initially unpassivated molybdenum (100) surface with chlorine adsorbed to an areal density of 10.1 atoms/nm², 0.79 nm² cell | r2SCAN+rVV10 (remark: from a provisional projection; r2SCAN+rVV10's magnetism here may be an artefact) | average back-bond ICOHP to Mo before surface modification (bonds that stay intact, surface Mo that receives 2 added Cl): -2.18 eV | avg. ICOHP (Mo–Mo back bonds, intact), after modification, surface Mo bound to 2 added Cl: -1.75 eV